With PET-OMAD, Reuss's bound at 300 K, on a structure that the potential relaxed and DFT didn't, we obtain for NaCl-type cesium fluoride a bulk modulus of 20 GPa. Experiment gives it a bulk modulus of 23.89 GPa (NaCl structure, 298 K, from single-crystal elastic constants).
Calculations on Er1 Pd1 Sb1 [F-43m, no. 216] with r²SCAN+rVV10 yield a bulk modulus of 104 GPa.
With HSEsol, we obtain for orthorhombic beryllium silicon nitride a bulk modulus of 245 GPa.
Calculations on δ′-LiAl3 [Pm-3m] with AM05 yield a bulk modulus of 70 GPa.